{"compound": "(112̄0)-oriented ordered Ga₀.₂Al₀.₈Sb surface", "space_group": "R3m", "system": "thickness t = 4.3 Å", "method": "r2SCAN meta-GGA", "IP [eV]": 5.3}
{"compound": "H2CrO2", "space_group": "Cmc21", "system": "sheet, 1 layer", "method": "LDA+U", "remark": "not the ground state", "IP [eV]": 3.5}
{"compound": "(100)-oriented t-zirconium(IV) oxide surface", "system": "thickness t = 5.4 Å", "method": "HSE06@PBE", "IP [eV]": 5.9}
{"compound": "molybdic anhydride-II", "system": "nanosheet, 1 layer thick", "method": "r2SCAN meta-GGA", "IP [eV]": 8.9, "measured": "MoO3 (Pnma): ionisation energy 9.5 eV"}
{"compound": "(112̄0)-oriented ordered Mg₀.₅Hg₀.₅S surface", "space_group": "R3m", "system": "thickness t = 6.1 Å", "method": "PBEsol+D3(BJ)", "IP [eV]": 5.8}
{"compound": "alpha-tin(II) oxide", "space_group": "P4/nmm", "system": "nanosheet, 2L", "method": "PBE+D3", "IP [eV]": 4.5, "measured": "SnO (P4/nmm): ionisation energy 4.65 eV (film, p-type, measured in air, photoelectron spectroscopy in air)"}
{"compound": "Bi₃SbSe₆", "system": "nanosheet", "method": "HSE06 hybrid DFT", "remark": "doubtful", "IP [eV]": 6.1}
{"compound": "chromium(III) oxide chloride", "space_group": "Pmmn", "system": "nanosheet, 2L", "method": "LDA+U", "IP [eV]": 6.5}
{"compound": "ordered GaSe₀.₅S₀.₅", "space_group": "R3m", "system": "nanosheet, 2L", "method": "DFT (PBE)", "remark": "doubtful", "IP [eV]": 5.2}
{"compound": "BiSbSe₂Te", "system": "neutral missing Se atom (VSe) (next to 1 Bi and 2 Sb) in a sheet, calculated in a cell of 20 atoms", "method": "DFT-LDA", "IP [eV]": 5.1}
{"compound": "HfSSe", "space_group": "P2/m", "system": "sheet, 2 layers", "method": "MS2", "IP [eV]": 6.0}
{"compound": "Sc3AlN4", "space_group": "R-3m", "system": "(11-20) surface, 6.2 Å film", "method": "optB88-vdW", "IP [eV]": 4.0}